Calculated properties

According to DFT-PBEsol, the (10-10) surface of wurtzite GaSb (P63mc) (3.7 Å film) has a mean distance to the nearest neighbour of 2.618 Å, a distance between the film's outermost nuclei of 2.036 Å and a shortest distance between two atoms of 2.618 Å.
According to optB88-vdW, a 2D sheet of 3R-MoSe2 (2 ML) has a cleavage energy of 0.43 J/m2.
According to DFT-PBEsol, a Ti atom occupying an Y lattice site in MgY2S4 (I41/amd) (1 of 8 replaced) has a lattice constant a of 7.744 Å, a lattice constant c of 10.92 Å, a mean distance from the doped site to its 6 nearest neighbours of 2.513 Å and a change in volume per atom of -2.778 %.
At the DFT-PBE level, a 2D sheet of WSSe (remark: doubtful) shows an electron affinity of 3.95 eV.
According to DFT-PBEsol, the (110) surface of B2 TiOs (Pm-3m) (8.7 Å film) has a surface energy of 3.19 J/m2.
According to DFT (LDA), tetragonal SnO has a density of states within about 0.4 eV of the Fermi level of 0.051 states/eV per atom.
According to DFT-PBEsol, LiNiCdIn(110) (F-43m) (9.0-Å-thick slab) has a calculated band gap of 0.00 eV.
According to DFT (LDA), the (100) surface of Y2ScInN4 (I4/mmm) (7.2 Å film) (remark: doubtful: it includes the strain energy of another functional's geometry) has a surface energy of 1.25 J/m2.